DFT results

| Formula | Space group | System | Method | Remark | Total energy per atom referenced to zero strain [meV per atom] | Average in-plane stress (tensile positive) [GPa] |
|---|---|---|---|---|---|---|
| AgCN | No. 160 | (11-20) in-plane biaxial strain of +1% | PET-OMAD-S+D3(BJ) (machine-learned potential) | doubtful: it relaxed to a cell whose proportions differ from the given one's by over 8% | 2.624 | 2.458 |